Simulation summary

[DFT (PBE)] Au4CoAgSn6 (space group P3m1) (remark: doubtful: it includes the strain energy of another functional's geometry): heat of formation = -0.04 eV/atom
[DFT-LDA] YAlN2 (space group P4/mmm): heat of formation = -1.44 eV/atom
[PET-OMAD-S (machine-learned potential)] Sn6TeS2Se3 (space group Cm): heat of formation = -0.36 eV/atom
[DFT (r2SCAN)] TiNbN2 (space group I41/amd): heat of formation = -1.54 eV/atom
[DFT (PBEsol)] Pb2ZrTiO6 (space group P4mm): heat of formation = -2.48 eV/atom
[DFT (r2SCAN)] ordered Hf0.25Ti0.75 (space group P-6m2): heat of formation = 0.04 eV/atom
[PET-MAD-S 1.6 (machine-learned potential)] In2GaAs3 (space group I-4m2): heat of formation = -0.38 eV/atom
[PET-MAD-S 1.6 (machine-learned potential)] HfWN2 (space group P-6m2), P-6m2 order with 62% unlike pairs: heat of formation = -1.09 eV/atom
[r²SCAN+rVV10] MgCdZn2O4 (space group P4mm): heat of formation = -1.46 eV/atom
[DFT-LDA] Pb4HgSnSe6 (space group P-3m1) (remark: doubtful: it includes the strain energy of another functional's geometry): heat of formation = -0.50 eV/atom
[DFT (PBEsol)] ScVCu2 (space group P4/mmm): heat of formation = 0.07 eV/atom
[DFT (PBEsol)] ZnSiO3 ilmenite: heat of formation = -2.25 eV/atom [observed: ZnSiO3 (phase not stated): formation enthalpy -294.6 kcal/mol (298 K)]